DFT results

crystal	method	remark	result	measured
P42/mnm RuO2(110) on P63mc CdS(11-20)	r2SCAN+rVV10 with HSE06 band edges	this method failed a lab check: a barrier's change between two metals on one substrate	n-type SBH 0.687 eV; p-type SBH 1.50 eV	RuO2 on CdS: Schottky barrier for electrons 0.5 eV
monolayer SnS<sub>2</sub> in contact with Cu(100)	r2SCAN+rVV10	the sheet didn't stay whole	unrelaxed work of separation W<sub>sep</sub> 4.20 J/m2; interlayer distance 1.68 Å; contact work function 4.62 eV; VL shift on addition of the two-dimensional layer 1.19 eV	-